With r2SCAN on r2SCAN+rVV10 geometries, we obtain for a surface O atom (bonded to H, Zn and Ga; donating an H bond to O; 0.5 Å below the adsorbate-free surface's top heavy atom) beside reacted MeOH (split into CH3O (on Ga) and H (on O)) on amorphous InGaZnO4 with 6.9 OH per nm² (coverage 0.86 per nm²) (remark: one small patch, and a learned potential made the glass; the surface is metastable, as it has a lower form; other products may be lower) an initial-state Bader charge of O (no core hole) of -1.28 e and a QTAIM charge of O in the presence of the core hole, including the hole's charge of -0.87 e. Calculations on a free-standing (101) film of 4 cation layers cut from polar orthorhombic (Pca21) Hf0.5Zr0.5O2 (polar axis c, Hf and Zr in alternate planes, 1×2 cell, with 1 × (O²⁻ added on the positive face and O²⁻ taken off on the negative face) per 74 Å² cell) with r2SCAN+rVV10 (remark: not checked against measurements; it may have no barrier to the lower form; only metastable) yield a mean bond distance from O to its 2 nearest-neighbor cations at the surface the polarization points away from of 2.03 angstrom, an average Bader charge of O bonded to 2 cations at the negative polar face of -1.27 e, a mean bond distance from O to its 3 nearest-neighbor cations at the surface the polarization points away from of 2.12 angstrom and an average Bader charge of O bonded to 3 cations at the negative polar face of -1.31 e. With r2SCAN+rVV10, we obtain for a full inhibitor layer of acetic acid (bound by AcOH → C2H3O* + O* + ½ H2) on clean (110) facet of Mo (1.54 nm² cell, 3.9 molecules per nm²) (remark: the first product reacted further) an electronic work function (eWF) of 3.94 eV. Calculations on a Mo atom (in Cl3Mo; bonded to 3 Cl, and to 4 W of the surface) of the adsorbed product of the step MoCl4* → MoCl3* + Cl* (earlier: MoCl5 dissociates at its bond to Cl) on bare W(110) (coverage 0.88 per nm²) with r2SCAN+rVV10 (remark: the product may have lower forms) yield a minimum bond distance r_min(Mo–Cl) of 2.39 angstrom, a maximum bond distance r_max(Mo–Cl) of 2.71 angstrom, a shortest Mo(adsorbate)–W(surface) bond length of 2.51 angstrom, a d_max(Mo–W) to the surface of 3.28 angstrom and a vertical distance above the highest heavy atom of the adsorbate-free surface of 2.0 angstrom.